When the band of the Si-O stretch of OH bonded to Si (the lower in wavenumber of 2 such; one mode per cell) at the reacting site after the step O-H* + O-Hf(OH)3* → (O)2Hf(OH)2* + H2O (earlier: HfCl4 binds at O-H and loses Cl as HCl, then H2O replaces the grafted group's Cl with OH, releasing HCl (three times)) on amorphous SiO$_{2}$ slab bearing 4.1 OH per square nanometer of surface (1.5 nm² surface cell) is calculated with PBEsol (remark: such values missed their lab check in r2SCAN+rVV10; one small patch, and a learned potential made the glass; the product may have lower forms), the wave number (harmonic) is 1002 cm-1.
When the band of the Hf-O stretch of OH bonded to Hf and Zn (one mode per cell) at the reacting site after the step O-H* + ZnEt2 → O-ZnEt* + C2H6 on hydroxylated monoclinic HfO2(-111), with 2.3 terminal OH and 2.3 bridging OH per nm² (1.3 nm² cell) is calculated with rev-vdW-DF2 (remark: such values missed their lab check in r2SCAN+rVV10; the product may have lower forms), the wave number (harmonic) is 460 cm-1.
We ran PBEsol on the band of the antisymmetric deformation of CH3 bonded to C (4 modes per cell) at the reacting site before the step ZnEt* → Zn* + Et* (earlier: ZnEt2 dissociates at its bond to Et) on bare Ru(0001) surface (1.0 nm² surface cell) (remark: such values missed their lab check in r2SCAN+rVV10) and found that its intensity-weighted average harmonic wavenumber is 1397 cm-1.
When interstitial N complexed with a Sc substitutional on Al (N$_{\mathrm{i}}$–Sc$_{\mathrm{Al}}$) in Al1 N1 (charge +2, C1 but nearly Cs symmetry, local vibrational mode: the only one, mainly a stretch of N-N) is calculated with PBEsol at r2SCAN's lattice, the wave number within the harmonic approximation is 1758 cm-1.
We ran RPBE at r2SCAN's lattice on a F substitutional on N complexed with a Be substitutional on Ga (F$_{\mathrm{N}}$–Be$_{\mathrm{Ga}}$) in Ga1 N1 (charge +1, Cs symmetry, local vibrational mode: the 2nd highest of 5) (remark: may lie within the host's longitudinal optical band) and found that its wave number within the harmonic approximation is 799 cm-1.
When the band of the bend of OH bonded to two Zn (mixed with the bend of OH bonded to Ga; the higher in wavenumber of 2 such; one mode per cell) at the reacting site before the step O-H* + O-SiH2(NEt2)* → (O)2SiH2* + HNEt2 (earlier: SiH2(NEt2)2 binds at O-H and loses NEt2 as HNEt2) on amorphous InGaZnO4 with 6.9 OH per nm² (1.2 nm² cell) is calculated with r2SCAN+rVV10 (remark: such values missed their lab check in r2SCAN+rVV10; one small patch, and a learned potential made the glass), the wave number (harmonic) is 884 cm-1 and the harmonic freq. (deuterated, H → D) is 658 cm-1.
We ran rev-vdW-DF2 on the band of the skeletal bend at N bonded to two C and Ge (mixed with the skeletal bend at Ge bonded to three Ge and N; one mode per cell) at the reacting site after the step Hf(NEtMe)4 → Hf(NEtMe)3* + NEtMe* on p(2×2) asymmetric-dimer phase of bare Ge(100) (1.3 nm² surface cell) (remark: the product may have lower forms) and found that its wave number (harmonic) is 394 cm-1.
When N on O's site next to Si on Al's site in rhombohedral LaAlO3 [R-3c] (charge +4, C1 symmetry, local vibrational mode: the 2nd highest of 5 found about its light atoms) is calculated with PBEsol at r2SCAN's lattice (remark: its lab check passed, but had no case like this), the wave number within the harmonic approximation is 1000 cm-1.
We ran r2SCAN+rVV10 on the band of the Si-H stretch of SiH bonded to three Si (2 modes per cell) beside the reacting site before the step SiH3CH3(g) → SiH3* + CH3* (at two bonded surface atoms (bare Si and bare Si)) on Si(110) surface with all other sites capped by H (1.3 nm² surface cell) and found that its intensity-weighted average harmonic wavenumber is 2156 cm-1, its band position with Morse anharmonic correction is 2077 cm-1 and its harmonic freq. (deuterated, H → D) is 1551 cm-1.
We ran r2SCAN+rVV10 on a gain peak (mostly the rock of CH3 bonded to N; the higher in wavenumber of 2 such) in the infrared difference spectrum (after less before, reacting groups only, field normal to the surface, 20 cm-1 line width) of the step Hf(NMe2)4 → Hf(NMe2)3* + NMe2* on bare Ir(111) surface (1.0 nm² surface cell) (remark: such values missed their lab check in r2SCAN+rVV10; the product may have lower forms) and found that its wave number (harmonic) is 1269 cm-1.
We ran rev-vdW-DF2 on the band of the C-H stretch of CH bonded to two C and two W (mixed with the C-H stretch of CH bonded to two C and W; 2 modes per cell) at the reacting site after the step RuCp2 → Ru(C5H5)* + C5H5* on bare W(110) surface (1.1 nm² surface cell) (remark: such values missed their lab check in r2SCAN+rVV10; the product may have lower forms) and found that its intensity-weighted average harmonic wavenumber is 3081 cm-1.
When the band of the Si-N stretch of NH2 bonded to Si (mixed with the motion of the slab's own bonds; 5 modes per cell) at the reacting site before the step N-H* + Hf(NEtMe)4 → N-Hf(NEtMe)3* + HNEtMe on (0001)-oriented β-Si$_{3}$N$_{4}$ with 6.0 NH$_{2}$ and 6.0 NH surface species per nm² (1.5 nm² surface cell) is calculated with r2SCAN+rVV10 (remark: such values missed their lab check in r2SCAN+rVV10), the intensity-weighted average harmonic wavenumber is 834 cm-1 and the harmonic freq. (deuterated, H → D) is 791 cm-1.
When the band of the symmetric Ru-O stretch of O bonded to three Cu and Ru (mixed with the antisymmetric Cu-O stretch of O bonded to three Cu and Ru; one mode per cell) at the reacting site after the step RuO4 → RuO3* + O* on bare Cu(111) surface (0.9 nm² surface cell) is calculated with rev-vdW-DF2 (remark: such values missed their lab check in r2SCAN+rVV10; the product may have lower forms), the wave number (harmonic) is 583 cm-1.